formula; symmetry; method; formation energy [eV/atom]
Ba6Pd2Ag; P-31m; r²SCAN; -0.3